According to r2SCAN+U+rVV10, RbNiBr3 [P6_3/mmc] has a calculated density of 4.48 g/cm³ and a decomposition energy (negative if stable) of -24 meV per atom.

According to r2SCAN+rVV10, Na2CdCl4 [Pbam] has a calculated density of 3.10 g/cm³, a decomposition energy (negative if stable) of 3 meV per atom and an energy of cohesion of 3.10 eV/atom.

According to r2SCAN+rVV10, Cs2TiSiS5 [P-1] has a calculated density of 2.88 g/cm³, a decomposition energy (negative if stable) of 13 meV per atom and an energy of cohesion of 4.36 eV/atom.

According to r2SCAN+rVV10, TlLaCd2S4 [R-3m] has a calculated density of 5.34 g/cm³, a decomposition energy (negative if stable) of 47 meV per atom and an energy of cohesion of 3.91 eV/atom.

According to r2SCAN, TmCuTeS [P2_1/c] has a calculated density of 7.69 g/cm³ and a decomposition energy (negative if stable) of 70 meV per atom.

At the PBE level, Sr2Pt [Pnnm] shows a calculated density of 5.38 g/cm³, a decomposition energy (negative if stable) of 16 meV per atom, an energy of cohesion of 3.57 eV/atom and an electronic density of states at the Fermi level N(EF) of 0.25 per eV per atom.

At the r2SCAN level, YSiTe [Pnma] shows a calculated density of 5.34 g/cm³, a decomposition energy (negative if stable) of 229 meV per atom, an energy of cohesion of 4.61 eV/atom and an electronic density of states at the Fermi level N(EF) of 0.41 per eV per atom.

According to r2SCAN, SiB4O5N2 [Imm2] has a calculated density of 3.39 g/cm³ and an energy of cohesion of 6.55 eV/atom.

According to PBEsol, LuAuAl [P-62m] has a calculated density of 11.35 g/cm³ and an electronic density of states at the Fermi level N(EF) of 0.53 per eV per atom.

At the optB86b-vdW level, SbSeI [Pnma] shows a calculated density of 5.37 g/cm³. In experiments on it, the density is 5.8 g/cm³ (single crystal).

At the r2SCAN level, Sr2TaMoO6 [P2_1/m] shows a calculated density of 7.01 g/cm³ and an energy of cohesion of 6.39 eV/atom.

According to PBE, Li7SbS2 [I4_1md] has a calculated density of 2.35 g/cm³, a decomposition energy (negative if stable) of 49 meV per atom and an energy of cohesion of 3.03 eV/atom.

According to r2SCAN, CeMg [P4/mmm] has a calculated density of 4.55 g/cm³, a decomposition energy (negative if stable) of 30 meV per atom, an energy of cohesion of 2.86 eV/atom and an electronic density of states at the Fermi level N(EF) of 1.01 per eV per atom.

At the r2SCAN level, CaHg(CO3)2 [R-3] shows a calculated density of 4.88 g/cm³, a decomposition energy (negative if stable) of -4 meV per atom and an energy of cohesion of 5.21 eV/atom.

According to r2SCAN+U, Ba2CrF6 [P-1] has a calculated density of 5.25 g/cm³.

According to r2SCAN, MgHfF6 [R-3] has a calculated density of 4.40 g/cm³, a decomposition energy (negative if stable) of -10 meV per atom and an energy of cohesion of 5.66 eV/atom.

At the r2SCAN+rVV10 level, Y2CBr2 [R-3m] shows a calculated density of 4.92 g/cm³, a decomposition energy (negative if stable) of -32 meV per atom and an energy of cohesion of 5.43 eV/atom.

At the r2SCAN level, LuAlF6 [C222_1] shows a calculated density of 5.49 g/cm³ and an energy of cohesion of 5.71 eV/atom.

According to r2SCAN+rVV10, LaTe2 [P2_1/c] has a calculated density of 6.81 g/cm³, a decomposition energy (negative if stable) of -11 meV per atom, an energy of cohesion of 4.72 eV/atom and an electronic density of states at the Fermi level N(EF) of 0.06 per eV per atom. Measurements on LaTe2 (Fe2As structure, P4/nmm) find a density of 6.82 g/cm³.

At the r2SCAN level, Sr3BiMnF5 [P4/nmm] shows a calculated density of 5.47 g/cm³, a decomposition energy (negative if stable) of 14 meV per atom and an energy of cohesion of 4.83 eV/atom.

At the r2SCAN+U level, Li2FeCrO4 [I-4m2] shows a calculated density of 4.42 g/cm³ and a decomposition energy (negative if stable) of 18 meV per atom.

According to PBE, Ag2GeTe2 [P-3m1] has a calculated density of 6.99 g/cm³, a decomposition energy (negative if stable) of 21 meV per atom and an energy of cohesion of 2.77 eV/atom.

At the r2SCAN level, Mn3CuC [Pm-3m] shows a calculated density of 6.48 g/cm³, an energy of cohesion of 4.26 eV/atom and an electronic density of states at the Fermi level N(EF) of 0.411 per eV per atom.

At the r2SCAN+rVV10 level, Cs4I3Cl [P4/mmm] shows a calculated density of 4.51 g/cm³ and an energy of cohesion of 3.01 eV/atom.